Nb8Pd, (001)-cut slab, about 14 Å thick ({110} on the underlying cubic axes), with Ta for the outermost Nb by PBEsol → mean distance to the nearest neighbour 2.751 Å, height between the outermost atoms 11.33 Å, distance from a replaced site to the nearest atom of the rest of the film 2.726 Å
CaCu4Zn2 in I4/mmm, (101)-oriented surface, 3.9 Å film by r²SCAN → mean distance to the nearest neighbour 2.479 Å, distance between the film's outermost nuclei 2.199 Å, shortest distance between two atoms 2.365 Å
Y5TiN6 in C2/m, (010) surface, 15.1 Å film by r²SCAN → mean distance to the nearest neighbour 2.247 Å, distance between the film's outermost nuclei 13.46 Å, shortest distance between two atoms 1.914 Å
ordered Mg0.6Hg0.4Se in I-4m2, (100)-oriented surface, 8.5 Å film by HSE06 → mean distance to the nearest neighbour 2.548 Å, distance between the film's outermost nuclei 6.953 Å, shortest distance between two atoms 2.502 Å
Ag2HgSiS3Se in Cm, (010)-oriented surface, 3.9 Å film by HSE06 → mean distance to the nearest neighbour 2.254 Å, distance between the film's outermost nuclei 3.721 Å, shortest distance between two atoms 2.066 Å
Sc5PtIn4 in P4/mmm, (110) surface, 9.2 Å film by r²SCAN → mean distance to the nearest neighbour 2.987 Å, distance between the film's outermost nuclei 7.060 Å, shortest distance between two atoms 2.628 Å
calcium thiosilicate (Ca2SiS4) in Fddd, (001)-oriented surface, 11.2 Å film by HSE06 → mean distance to the nearest neighbour 2.320 Å, distance between the film's outermost nuclei 9.850 Å, shortest distance between two atoms 2.120 Å
AuAl8 in I4/mmm, (001) surface, 4.0 Å film by r²SCAN → mean distance to the nearest neighbour 2.636 Å, distance between the film's outermost nuclei 3.061 Å, shortest distance between two atoms 2.598 Å
Ca2Pt2Cd in Immm, (010)-oriented surface, 8.7 Å film by r²SCAN → mean distance to the nearest neighbour 2.758 Å, distance between the film's outermost nuclei 7.961 Å, shortest distance between two atoms 2.521 Å
Cs2ThI6 in P-3m1, (0001)-oriented surface, 13.7 Å film by HSE06 → mean distance to the nearest neighbour 3.286 Å, distance between the film's outermost nuclei 10.71 Å, shortest distance between two atoms 3.053 Å
InBiS2, (100)-cut slab, about 12 Å thick (on the ordered crystal's own axes), with O for the outermost S by PBEsol → mean distance to the nearest neighbour 2.435 Å, height between the outermost atoms 9.495 Å, distance from a replaced site to the nearest atom of the rest of the film 2.162 Å
Ca6Pt5Au in Immm, (001)-oriented surface, 14.7 Å film by r²SCAN → mean distance to the nearest neighbour 2.940 Å, distance between the film's outermost nuclei 12.59 Å, shortest distance between two atoms 2.869 Å
LiTiSi2O6 in C2/c, (001) surface, 5.0 Å film by r²SCAN → mean distance to the nearest neighbour 1.669 Å, distance between the film's outermost nuclei 4.051 Å, shortest distance between two atoms 1.559 Å
LiCaGaN2 in P21/c, (010)-oriented surface, 6.9 Å film by HSE06 → mean distance to the nearest neighbour 2.012 Å, distance between the film's outermost nuclei 5.277 Å, shortest distance between two atoms 1.828 Å
AuAg4Sn in Amm2, (010)-oriented surface, 9.2 Å film by r²SCAN → mean distance to the nearest neighbour 2.802 Å, distance between the film's outermost nuclei 8.016 Å, shortest distance between two atoms 2.737 Å
Pd4CuAl3 in P4/mmm, (110)-oriented surface, 10.7 Å film by r²SCAN → mean distance to the nearest neighbour 2.550 Å, distance between the film's outermost nuclei 8.659 Å, shortest distance between two atoms 2.468 Å
CaPdCd in Pnma, (001)-oriented surface, 8.4 Å film by r²SCAN → mean distance to the nearest neighbour 2.806 Å, distance between the film's outermost nuclei 7.045 Å, shortest distance between two atoms 2.722 Å
TiHf2NbC4 in R3m, (11-20)-oriented surface, 8.0 Å film by r²SCAN → mean distance to the nearest neighbour 2.156 Å, distance between the film's outermost nuclei 6.465 Å, shortest distance between two atoms 2.049 Å
ZrWGe in Pnma, (001)-oriented surface, 12.4 Å film by r²SCAN → mean distance to the nearest neighbour 2.652 Å, distance between the film's outermost nuclei 10.86 Å, shortest distance between two atoms 2.571 Å
Ta3Mo5 in I4mm, (100)-oriented surface, 4.5 Å film by r²SCAN → mean distance to the nearest neighbour 2.572 Å, distance between the film's outermost nuclei 2.411 Å, shortest distance between two atoms 2.533 Å
Ti4C2O in C2/m, (001) surface, 4.6 Å film by r²SCAN → mean distance to the nearest neighbour 2.073 Å, distance between the film's outermost nuclei 2.719 Å, shortest distance between two atoms 2.056 Å
BaFeSi3 in I4mm, (100)-oriented surface, 12.7 Å film by PBEsol (remark: doubtful) → mean distance to the nearest neighbour 2.489 Å, distance between the film's outermost nuclei 11.18 Å, shortest distance between two atoms 2.220 Å
La8Ir3 in R-3, (0001)-oriented surface, 12.2 Å film by r²SCAN → mean distance to the nearest neighbour 2.789 Å, distance between the film's outermost nuclei 10.64 Å, shortest distance between two atoms 2.562 Å
TiMnS4 in P2/m, 2D sheet, 1 layer by r2SCAN+rVV10 → mean distance to the nearest neighbour 2.360 Å, height between the outermost atoms 2.793 Å, lattice constant a 3.377 Å, lattice constant b 5.802 Å